Calculated properties

Within MACE-MPA-0 (machine-learned potential), Tl3AsSe2S (space group Cm, monoclinic) is found to have a compression modulus of 10 GPa.
Within DFT-LDA, a neutral In-on-Al antisite (site 2 of 3) in Sc2InAl3N6 (space group Cm) (36-atom cell, from the pure elements) (remark: doubtful: it includes the strain energy of another functional's geometry) is found to have an E_form of 3.31 eV.